Task: estimate the HSE06 on r2SCAN geometries result for a Ga atom (bonded to 4 O; 2.60 Å from the defect) at interstitial H (charge -1; as a hydroxyl; nearest metals Ga at 2.4 Å, Ga at 2.6 Å, Ga at 2.6 Å, In at 2.7 Å and In at 3.4 Å) in amorphous In-Ga oxide (In:Ga = 1:1) (remark: such values missed their lab check; a learned potential made the glass; metals trap two of the electrons, and in HSE06 such forms are almost never as stable as charge +1).
Answer: gallium-71 quadrupolar coupling C_Q 21.6 MHz

Task: estimate the r2SCAN+rVV10 result for monoclinic P21/c ZrO2 co-doped with Si (3.12%) and Ti (3.12%) on the cation sublattice (zero stress, one Zr30SiTiO64 special quasirandom structure (SQS)) (remark: not checked against measurements; the polar phase is strongly distorted).
Answer: E − E_Pca2_1 -30.0 meV per formula unit

Task: estimate the harmonic transition-state theory on rev-vdW-DF2 result for the decomposition of Si2H6* to SiH3SiH2* + H* over silicon-terminated NbSi2(10-12) with preadsorbed fluorine (16.3 atoms/nm²) (simulation cell of 1.53 nm² in the surface plane) (remark: this method missed its lab check on clean surfaces' barriers; the layer has a lower arrangement that the search missed; the surface itself rearranges; the layer rearranges into a higher form than its reference, and a lower one may exist; may include a further rebuilding of the surface).
Answer: log10 of the reactive uptake coefficient at 300 °C, excluding site blocking by the layer -14.6

Task: estimate the HSE06 ΔSCF on r2SCAN+rVV10 geometries result for a surface Si atom (bonded to 3 Si, and to O of the adsorbate; 1.6 Å below the adsorbate-free surface's top heavy atom) beside reacted Ti(OMe)4 (turned into C4H13O5Ti (with OH from the slab, on Si)) on (2×1)-reconstructed Si(100) surface with one Si–OH and one Si–H per dimer, all Si–OH on the same side of the row (θ = 0.85 nm⁻²) (remark: its lab check passed, but had no case like this; the surface is metastable, as it has a lower form; other products may be lower).
Answer: Si 2p3/2 BE (vs. E_vac of the adsorbate-free surface, one-point calibration to experiment) 104.79 eV and Si 2p3/2 BE shift from the substrate signal 1.11 eV

Task: estimate the B2GP-PLYP-D3(BJ)//ωB97X-D3(BJ) result for gaseous FeCpEt(CO)2⁻ (doublet, anion of: dicarbonyl(cyclopentadienyl)(ethyl)iron) (remark: spin-contaminated).
Answer: electronic energy difference E(quartet) − E(doublet) 0.91 eV

Q: What does r²SCAN give for substitutional F on the N site at a pure-screw threading dislocation (b = c) in GaN (gallium(III) nitride) (P6_3mc, no. 186) (pure screw, b = [0001] along its own line, minimum-energy core found, single defect in a cell 10.4 Å long along the line) (remark: not checked against measurements)?
A: The ε(+1/0) − E_VBM,bulk at the core is 1.10 eV and the +2/0 charge-state transition energy in the bulk crystal, away from the dislocation, referenced to the bulk valence band edge is 2.10 eV.

Q: What does HSE06 on r2SCAN geometries give for a Ga atom (bonded to 4 O at 1.83 to 1.90 Å) in amorphous mixed oxide of indium, gallium and zinc in the atomic proportions 2:3:1 (defect-free quenched configuration #5) (remark: such values missed their lab check; a learned potential made the glass)?
A: The gallium-71 quadrupolar coupling C_Q is 11.7 MHz.

Q: What does LAK with a full core hole on r2SCAN geometries give for the mean spectrum of 8 random O atoms in amorphous Ga-Zn-O with Ga:Zn = 5:1 (quenched sample no. 3, free of defects, convolved with a 1 eV broadening function, energies calibrated on the observed peak of ZnO) (remark: not checked against measurements; a learned potential made the glass)?
A: The O K-edge XAS cross section at the maximum of the sole peak is 1.06 Mb.

Task: estimate the ωB97X-D3(BJ) result for the gas-phase abstraction W((CH3)3CN)2(N(CH3)2)2 + OH → W((CH3)3CN)2(CH3NCH2)(N(CH3)2) + H2O.
Answer: change in entropy from reactants to products at 298 K and 1 bar 24.1 J/(mol K) and zero-point energy difference (products minus reactants) -4.7 kJ mol⁻¹

Task: estimate the HSE06 on r2SCAN geometries result for an O atom (bonded to 4 In at 2.07 to 2.34 Å) in amorphous mixed oxide of indium, gallium and zinc in the atomic proportions 10:1:1 (defect-free quenched configuration #7) (remark: such values missed their lab check; a learned potential made the glass).
Answer: ¹⁷O quadrupolar coupling constant C_Q -2.98 MHz

Task: estimate the GGA-PBEsol result for Gd/F co-substituted tetragonal HfO2 of space group P42/nmc, with Gd on 12.5% of cation sites and F on 6.25% of anion sites (zero stress, one Hf28Gd4O60F4 special quasirandom structure (SQS)) (remark: the same calculation in r2SCAN+rVV10 missed its lab check; the tetragonal cell is distorted, and is tetragonal only on average).
Answer: E − E_Pca2_1 29.1 meV per formula unit

Task: estimate the PBEsol (partly with r2SCAN force constants) + T-matrix and Boltzmann transport result for Ga-site Au in ZnInGaO4 (IGZO) (R3m, no. 160) (ordered structure, neutral charge state, defect concentration 1×10²⁰ cm⁻³) (remark: the same calculation in r2SCAN missed its lab check; the real, disordered material conducts heat much less well).
Answer: mode-averaged phonon scattering rate at 1 THz due solely to defect-induced mass disorder 0.42 ns⁻¹ and mode-averaged phonon scattering rate at 1.5 THz due solely to defect-induced mass disorder 3.0 ns⁻¹

Task: estimate the PBEsol on r2SCAN geometries result for an extra Ag atom in hydrogenated amorphous silicon carbide (SiC:H) with 42% H (charge -1, Fermi level at mid-gap, mean over cells' lowest sites) (remark: not checked against measurements; the glass is a bond-switching model).
Answer: solution energy relative to bulk Ag 2.02 eV and solution energy relative to a free Ag atom -1.07 eV

Q: What does ωB97M-V/SMD//B3LYP-D4 give for the oxidative reaction of H2SO5 with the Ge–H bond of Ge(SiH3)3–H (a molecular model of SiGe) in aqueous medium (extra explicit H2O: 3, etchant: 1 M and preassociated, oxidation: single-step) (remark: this method missed its lab check; B3LYP-D4 and ωB97M-V disagree, so the saddle may be misplaced; probably too high, as this functional overestimates saddles with a long O-O bond; ωB97M-V's barriers for Ge and SiGe are far above those from measured etch rates)?
A: The activation free energy at 25 °C (largest rise from the reactants or any earlier minimum) is 125.6 kJ mol⁻¹ and the log10(k_Eyring/s⁻¹) per bond at 25 °C with 1 mol/L pre-associated etchant is -9.2.

Task: estimate the harmonic transition-state theory on RPBE//rev-vdW-DF2 result for the reaction CCF* → CF* + C* on Ir(100).
Answer: log₁₀ of the forward rate constant kf (s⁻¹) at 200 °C 2.9, log₁₀ of the forward rate constant kf (s⁻¹) at 300 °C 4.7, log₁₀ of the forward rate constant kf (s⁻¹) at 400 °C 6.0 and log₁₀(k_−1/s⁻¹), reverse step, per site with θ = 1 for each reacting adsorbate, T = 300 °C -2.5

Q: What does r²SCAN give for the vacancy–C complex (Vac_O–C_O) in β-gallia (first O site 3-coordinate by Ga, mean 1.91 Å, second O site 4-coordinate by Ga, mean 2.01 Å, spin-only moments 0 μB (charge 0) and 1 μB (charge -1)) (remark: one charge is never the lowest (negative U); one vibration describes it poorly; the host also self-traps holes; such values missed their lab check)?
A: The PL FWHM (0 K, hole capture, initial charge -1) is 0.42 eV.

Q: What does PBE0-D3(BJ) on r2SCAN+rVV10 geometries give for the reaction Se-Se + HBr → Se-Br + H-Se of one molecule with one Se-Se bond in GeSe2 (amorphous) (at one 2.34 Å bond picked for a low transition state and for a low product, with the attacked Se bonded to 1 Se and 1 Ge, and the leaving Se to 1 Se and 1 Ge at an angle of 101° to the bond) (remark: the same calculation in r2SCAN+rVV10 missed its lab check on reaction energies; a learned potential made the glass; counted from a lower form of the glass)?
A: The reaction energy relative to the gas-phase molecule and the pristine glass (negative = exothermic) is -0.19 eV.

Task: estimate the HSE result for O on N's site with added H near the interface of Al2O3 on GaN(0001) (at a depth of 6.2 Å in GaN, measured from interface 2 between its N face (000-1) and Al2O3) (remark: one site in one model; a metastable level; the passivant doesn't stay bonded at the defect; this method missed its lab check).
Answer: (+1/0) charge transition level above the VBM of GaN 1.13 eV

Task: estimate the r2SCAN ΔSCF on r2SCAN+rVV10 geometries result for an In atom (bonded to 3 Cu of the surface) of reacted InI3 (split into In (on Cu) and 3 × I (on Cu)) on bare Cu(111) (coverage 1.14 per nm²) (remark: its lab check passed, but had no case like this; its calibration, in a metal, may not carry over; other products may be lower).
Answer: In 3d5/2 core-level binding energy (CLBE, Fermi-level reference, aligned to one measured peak) 444.12 eV

Q: What does ωB97X-D3(BJ) give for the protolytic elimination of CH4 from Al(CH3)2Cl + CH3SH to form Al(CH3S)(CH3)Cl in the gas phase?
A: The change in entropy from reactants to products at 298 K and 1 bar is -31.1 J/(mol K) and the zero-point energy difference (products minus reactants) is 7.4 kJ mol⁻¹.

Q: What does r²SCAN give for Mo migration by the interstitial mechanism in Si2N2O (Cmc21) (path: the lowest for long-range travel along one line, charge +2) (remark: a rival form or path lies close; the supercell may bias an open shell's anisotropy; not checked against measurements)?
A: The dE_m/dε for in-plane biaxial strain, (001) plane (ε > 0 in tension) is -10 meV/% and the slope of the hopping barrier versus tensile strain for uniaxial loading along [100] is -14 meV/%.

Task: estimate the PBE0-D3(BJ) on r2SCAN+rVV10 geometries result for the reaction Si-O + H2 → Si-H + H-O of one molecule with one Si-O bond in non-crystalline SiO2 of normal mass density from a bond-switching simulation (for cleavage of one 1.62 Å bond selected for a low transition-state energy, where the attacked Si has 4 O neighbors and the departing O has 2 Si neighbors, with an Si–O–Si angle of 122°) (remark: the glass is a bond-switching model; the attacked bond doesn't fully break).
Answer: computed electronic gap of the cell at k = 0 in the transition state (TS) 7.80 eV and computed band gap Eg of the simulation cell (Γ point, product) 7.48 eV

Task: estimate the rev-vdW-DF2 result for F at a subsurface interstitial site of the Ni/Si-terminated NiSi(010) surface (lattice setting b < a < c, 1.7 × 10¹⁴ F atoms/cm², most stable site at depth ≤ 2.15 Å) (remark: this method missed its lab check on pure metals; metastable, as a structure with a displaced host atom lies lower).
Answer: solution energy E_sol of F relative to HF(g) − ½ H2(g) (E_sol < 0 exothermic) 2.30 eV and energy relative to the F adatom 3.87 eV

Q: What does HSE06 on r2SCAN geometries give for an O atom (bonded to 2 In, 1 Ga and 1 Zn at 1.86 to 2.53 Å) in amorphous mixed oxide of indium, gallium and zinc in the atomic proportions 3:1:1 (defect-free quenched configuration #7) (remark: such values missed their lab check; a learned potential made the glass)?
A: The ¹⁷O quadrupolar coupling constant C_Q is 2.28 MHz.

Q: What does HSE06 ΔSCF on r2SCAN geometries give for Si on Al's site next to a vacancy of Al in rhombohedral LaAlO3 (R-3c) (charge -2, atom: O with 1 Al at 1.81 Å and 4 La at 2.40 to 2.71 Å, 2.0 Å from the defect) (remark: such values missed their lab check)?
A: The change in oxygen 1s binding energy from its perfect-crystal value is -1.08 eV.

Task: estimate the rev-vdW-DF2 result for the band of the Si-O stretch of O bonded to Si and two Zr (mixed with the skeletal bend at Si bonded to three C and O; one mode per cell) at the reacting site after the step SiMe3(NMe2) → SiMe3* + NMe2* on clean (-111) surface of ZrO2 in the monoclinic phase (lateral cell size 1.3 nm²) (remark: not checked against measurements; the product may have lower forms).
Answer: surface-normal component of the infrared intensity per cell 120 km/mol

Task: estimate the HSE06 ΔSCF result for a Si atom (bonded to 3 Si at 2.39 to 2.44 Å; 0.0 Å from the defect's centre; 0.2 Å into the Si from the Si/SiO2 interface at the channel's upper face) at a Si dangling bond (backed by three Si) (charge -1; 0.2 Å into the Si from the Si/SiO2 interface at the channel's upper face) in a stack of ZrO2/SiO2 (IL)/Si(001) (remark: atoms' shifts narrowly missed their lab check; one small model of the interface; the frozen core made Si's shifts 12% too large in test molecules).
Answer: ΔEB(Si 2p) relative to the same atom in the defect-free system -1.49 eV

Q: What does r2SCAN molecular dynamics give for the recoil ejection of AlCl from the surface of α-Al2O3 (0001) surface after substituting 2 Cl for O at 2.9 per square nanometre, starting from the bare surface (kick along the outward normal to the group fragment of 1 Al and 1 Cl as a whole, which has 2 Al-O and 2 Al-Cl bonds to the surface and whose Al lies 1.64 Å below the highest atom, 1.37 nm² cell at 0 K, one trajectory after a recoil of 9.496 eV) (remark: may be off, as the trajectory didn't conserve energy well)?
A: The PE gain (t = 104.2 fs) is 5.32 eV, the PE gain (t = 127.23 fs) is 5.26 eV and the PE gain (t = 149.17 fs) is 6.24 eV.

Task: estimate the LDA result for polar orthorhombic (Pca21) HfO2 with Gd on 6.25% of the cation sites and compensating vacancies on 1.56% of the O sites ((001) film at -1% biaxial strain, one quasi-random Hf30Gd2O63 cell, lowest unconstrained path found for polarization reversal in 32 formula units) (remark: not checked against measurements; the path passes a structure below both polar states).
Answer: polarisation switching barrier 33.0 meV per formula unit

Task: estimate the r2SCAN with HSE06 band edges result for B-site Pb in Al7BN8 (Cm, no. 8) (atomically ordered alloy) (remark: a charge may not be stable; this method missed its lab check on levels).
Answer: E_ZPL (hole capture, initial charge 0) 2.78 eV, reorganization energy for hole capture by the q = 0 defect 0.77 eV, average phonon energy ⟨ħω⟩ for hole trapping at a defect of charge 0 74 meV, Huang–Rhys factor (lower bound) for hole capture in the 0 charge state 10.3, classical hole capture barrier (q = 0) 1.32 eV and PL FWHM (300 K, hole capture, initial charge 0) 0.59 eV

Task: estimate the RPBE on r2SCAN geometries result for C-site Ir in Ta2C (ditantalum carbide) (P-3m1, no. 164) (chemical potentials bounded by the elemental phases or spontaneous vacancy formation, competing compounds not considered) (remark: not checked against measurements).
Answer: solution energy of Ir under Ta-rich conditions, relative to bulk Ir 4.27 eV and solution energy of Ir under C-rich conditions, relative to bulk Ir 6.25 eV

Q: What does r²SCAN give for a Ti vacancy in a stack of monoclinic HfO2(001) between TiN(111) electrodes (in the terminating plane of the electrode at interface 1, site with 1 Hf, 3 N and 1 O bonded neighbors, sheet density 6.3×10¹³ cm⁻²) (remark: one site in one model; the defect moves or rebonds away from this site)?
A: The smallest oxygen–hafnium distance spanning the vacancy is 2.15 angstrom.